C_Si defect near the polar-face SiO₂/4H-SiC interface, 1.3 Å into the amorphous SiO2 from interface 1, the Si face, (0001), of 4H-SiC against SiO2, at a site bonded to 4 O, Fermi level at the VBM of 4H-SiC, against graphite and Si; HISS (remark: one site in one model; not checked against measurements); formation energy, charge state 0: 6.40 eV
CdTe:Na (F-43m, N_Na = 9.0×10²⁰ cm⁻³, 6.25% of Cd sites), neutral dopants in a periodic supercell, lattice constants fixed at the undoped r2SCAN+rVV10 values, without SOC; HSE06 on r²SCAN geometries (remark: this method missed its lab check); absorption-edge blueshift: 0.487 eV; m*h,opt: 0.676 m0; ωp (unscreened): 1.36 eV
alpha-Al₂O₃, calcium–carbon complex (Ca_Al–C_Al), charge +1, spin 1/2, about C1 symmetry, nucleus: Al with 6 O at 1.84 to 1.97 Å, 3.85 Å from the atom with the most spin; HSE (remark: a lower, rearranged state exists); N↑ − N↓ in the atom's Voronoi cell: 0.010 electrons; local s-channel spin population (PAW-sphere projection): 0.001 electrons; net p-electron spin within the atom's projector augmented-wave sphere: 0.006 electrons; atomic d spin population ρd (PAW sphere): 0.004 electrons
gaseous SiMe3(OEt), name: ethoxytrimethylsilane; binary-encounter-Bethe (BEB) theory on G0W0 levels//ωB97X-D3(BJ) (remark: not checked against measurements); electron-impact TICS at 12 eV: 0.413 Å²; electron-impact TICS at 15 eV: 2.16 Å²; electron-impact TICS at 20 eV: 6.91 Å²; electron-impact TICS at 30 eV: 13.8 Å²; electron-impact TICS at 50 eV: 19.3 Å²; electron-impact TICS at 70 eV: 20.4 Å²